Calculated properties

r2SCAN predicts that Ni4Zn3Si [Im-3m, cubic] has a formation energy from the elements of -0.31 eV per atom.
r2SCAN gives Fe2Co3Ga [P-3m1, trigonal] a formation energy from the elements of -0.25 eV per atom.
r2SCAN gives Mg3Se2S [Cc, monoclinic] a formation energy from the elements of -1.53 eV per atom.
HSE06 predicts that SiTeS [P21/c] has a formation energy from the elements of -0.41 eV per atom.
HSEsol predicts that Ag2CuSbTe4 [I-42m] has a formation energy from the elements of -0.08 eV per atom.
r2SCAN predicts that Zr3O [R32, rhombohedral] has a formation energy from the elements of -1.52 eV per atom.
r2SCAN0 gives YSnF7 [P21] a formation energy from the elements of -3.60 eV per atom.
r2SCAN+rVV10 gives cubic Laves phase MgCu2 a formation energy from the elements of -0.11 eV per atom. Experiment gives it a formation enthalpy of -33.55 kJ/mol, or -0.1159 eV/atom (298 K).
r2SCAN gives CaMg4Ag2 [P42/mnm, tetragonal] a formation energy from the elements of -0.18 eV per atom.
r2SCAN+rVV10 predicts that AgI [P63mc] has a formation energy from the elements of -0.27 eV per atom. When AgI (phase not stated) is measured, the formation enthalpy is -61.84 kJ/mol, or -0.3205 eV/atom (298 K).
r2SCAN predicts that Sr3TiTaO7 [I4mm, tetragonal] has a formation energy from the elements of -3.28 eV per atom.
r2SCAN+U predicts that ScCrO3 (scandium chromite) [R3c, rhombohedral] has a formation energy from the elements of -3.13 eV per atom.
optB86b-vdW predicts that SrMg2Pd [Cmcm, orthorhombic] has a formation energy from the elements of -0.47 eV per atom.
r2SCAN+rVV10 predicts that Ra5MoN5 [C2/m, monoclinic] has a formation energy from the elements of -0.84 eV per atom.
r2SCAN predicts that NaAlP2S6 [P-31c, trigonal] has a formation energy from the elements of -0.75 eV per atom.
r2SCAN+rVV10 gives GdZnSi3 [Cmmm] a formation energy from the elements of -0.23 eV per atom.